First-principles data

We ran DFT (r2SCAN) on an O atom (bonded to 2 In and 1 Ga; 3.93 Å from the defect) at interstitial H (charge -1; as H on metal; nearest metals Zn at 1.6 Å, Zn at 1.7 Å, In at 3.2 Å, In at 3.2 Å and Ga at 3.3 Å) in amorphous-phase InGaZnO4 (remark: not checked against measurements; a learned potential made the glass; usually not the lowest form at this charge; without the cell's charged background, about 0.2 eV higher per unit of positive charge; with the core hole its sign may differ) and found that its initial-state ΔBE(O 1s) vs. the O mean in the defect-free film is -0.41 eV and its ΔE_B(O 1s, initial state) with respect to the same site in the defect-free cell is -0.09 eV.